Computed values

formula, symmetry, system, functional, remark, result
La3Co3Sb, P63/m, "substitutional lead on the antimony site, 1 in 4", hybrid DFT (HSE06), "doubtful: the cells may be in different spin or electronic states, so their differences needn't come from the stated change", mean density of states in a window of roughly ±0.4 eV centred on EF 0.581 states/eV per atom; spin polarisation in the vicinity of the Fermi level -7.61 %; total spin magnetic moment of the cell 16.77 μ_B; largest on-site spin moment 2.100 μ_B
ordered Hf2.5Zr0.5Co, Cm, -, SevenNet-l3i5 (machine-learned potential), -, vt (polycrystal) 1.412 km s⁻¹; Debye temperature from elastic constants 177.4 K
HfTi5Ni4Zn2, I4/mmm, -, PET-OMat-S (machine-learned potential), -, ΔEf -0.31 eV per atom
Pb4CdS3Se2 (11-20) surface, R3m, 8.3 Å film, DFT (r2SCAN), -, ionization potential (IP) 4.97 eV
Ta3Mo4 (0001) surface, R-3m, 13.0 Å film, PET-MAD-S 1.6 (machine-learned potential), -, surface energy 3.58 J/m^2
Y2Pt3CuGe4, P-4m2, -, HISS, -, mean density of states in a window of roughly ±0.4 eV centred on EF 0.314 states/eV per atom
YScCS, R3m, "(11-20) surface, 3.6 Å film", DFT (r2SCAN), -, electron affinity (EA) 1.89 eV
rutile MgF2, P42/mnm, "(110) surface, 16.4 Å film", mTASK, -, ionization potential (IP) 9.20 eV
ZrTaCSn, P-3m1, "substitutional oxygen on the carbon site (next to 6 Zr), 1 in 8", DFT (PBEsol), -, mean density of states in a window of roughly ±0.4 eV centred on EF 0.412 states/eV per atom
NiAlGe, F-43m, "substitutional cobalt on the nickel site, 1 in 8", DFT (PBEsol), -, mean density of states in a window of roughly ±0.4 eV centred on EF 0.385 states/eV per atom
Ca2MnSbO6, C2/m, "Ge substituting for Sb, 1 in 4", TASK, not the ground state, total spin magnetic moment of the cell 15 μ_B; largest on-site spin moment 3.679 μ_B
LaZrAs, P4/nmm, -, r2SCAN-L, -, mean density of states in a window of roughly ±0.2 eV centred on EF 0.873 states/eV per atom